First-principles data

RPBE//r²SCAN+rVV10 gives the etch reaction ZrF4(s) + en(g) → ZrF4(en)(g) (en = ethylenediamine) of ZrF4(s) [C2/c] (remark: only r2SCAN+rVV10 has a lab check's verdict) an overall reaction energy per removed atom of -0.72 eV.
r²SCAN+rVV10 gives the reaction Al* + 3 F* + TMEDA(g) → Al vacancy + AlF3(TMEDA)(g) (TMEDA = tetramethylethylenediamine) at a top Al atom (originally bonded to 5 F) on α-AlF3(11-20) surface (1.39 nm² supercell) (remark: not checked against measurements) an overall reaction energy per removed atom of 1.97 eV.
rev-vdW-DF2//r²SCAN+rVV10 gives the etch reaction SnF4(s) + 3 H(Me2amd)(g) → SnF(Me2amd)3(g) + 3 HF(g) (Me2amd = N,N'-dimethylacetamidinate) of SnF4(s) [I4/mmm] (remark: only r2SCAN+rVV10 has a lab check's verdict) an overall reaction energy per removed atom of 1.44 eV.